An O atom (bonded to 3 In at 2.06 to 2.15 Å) in a-InGaZnO (In:Ga:Zn = 2:1:1) (quenched, defect-free, sample ID 4) was studied in DFT-r2SCAN (remark: such values missed their lab check; a learned potential made the glass), where its quadrupole coupling C_Q of ¹⁷O equals 5.48 MHz and its field-gradient asymmetry η equals 0.45.
Within HSE06 on r2SCAN geometries, an O atom (bonded to 2 In and 1 Zn; 3.99 Å from the defect) at interstitial H (charge -1; as H on metal; nearest metals In at 1.9 Å, In at 1.9 Å, Zn at 2.9 Å, Ga at 3.1 Å and Zn at 3.7 Å) in melt-quenched amorphous InGaZnO₄ (quench rate 270 K/ps) (remark: such values missed their lab check; a learned potential made the glass; usually not the lowest form at this charge) is found to have a quadrupole coupling C_Q of ¹⁷O of 5.62 MHz.
Within r2SCAN with semicore states, an O atom (bonded to 1 In, 1 Ga and 2 Zn at 2.06 to 2.14 Å) in amorphous In-Ga-Zn oxide (In:Ga:Zn = 1:1:2) (defect-free, quenched sample 3) (remark: such values missed their lab check; a learned potential made the glass) is found to have a quadrupole coupling C_Q of ¹⁷O of 1.67 MHz.
Within DFT-r2SCAN, an O atom (bonded to 1 Ga and 2 Zn at 1.84 to 1.95 Å) in a-InGaZnO (In:Ga:Zn = 1:3:2) (quenched, defect-free, sample ID 5) (remark: such values missed their lab check; a learned potential made the glass) is found to have a quadrupole coupling C_Q of ¹⁷O of 3.81 MHz and a field-gradient asymmetry η of 0.60.
An O atom (bonded to 2 In and 2 Zn; 3.88 Å from the defect) at an O vacancy (charge +2; the missing O was bonded to 2 In and 2 Zn; nearest metals In at 2.2 Å, Zn at 2.5 Å, Zn at 2.5 Å, In at 2.7 Å and In at 3.2 Å) in amorphous In-Zn oxide (In:Zn = 1:3) was studied in DFT-r2SCAN (remark: such values missed their lab check; a learned potential made the glass), where its quadrupole coupling C_Q of ¹⁷O equals -0.86 MHz and its field-gradient asymmetry η equals 0.71.
Within LAK on r2SCAN geometries, an O atom (bonded to 4 Ga at 1.84 to 2.28 Å) in a-InGaZnO (In:Ga:Zn = 1:4:1) (quenched, defect-free, sample ID 1) (remark: such values missed their lab check; a learned potential made the glass) is found to have a quadrupole coupling C_Q of ¹⁷O of 4.16 MHz.
Within DFT-r2SCAN, an O atom (bonded to 3 In and 1 Zn; to 3 In without the defect; 2.90 Å from the defect) at an O vacancy (charge +2; the missing O was bonded to 3 In and 1 Ga; nearest metals Ga at 2.1 Å, In at 2.3 Å, In at 2.4 Å, In at 2.8 Å and Zn at 2.9 Å) in amorphous In-Ga-Zn oxide (In:Ga:Zn = 3:2:1) (remark: such values missed their lab check; a learned potential made the glass; includes a lasting rearrangement of the glass) is found to have a quadrupole coupling C_Q of ¹⁷O of -1.63 MHz and a field-gradient asymmetry η of 0.66.
Within DFT-r2SCAN, an O atom (bonded to 4 Zn; 3.81 Å from the defect) at interstitial H (charge -1; as a hydroxyl; nearest metals Zn at 2.4 Å, Zn at 2.5 Å, Zn at 2.6 Å, Ga at 2.6 Å and Zn at 3.0 Å) in amorphous In-Ga-Zn oxide (In:Ga:Zn = 1:3:6) (remark: such values missed their lab check; a learned potential made the glass; metals trap two of the electrons, and in HSE06 such forms are almost never as stable as charge +1; includes a lasting rearrangement of the glass) is found to have a quadrupole coupling C_Q of ¹⁷O of 2.42 MHz and a field-gradient asymmetry η of 0.22.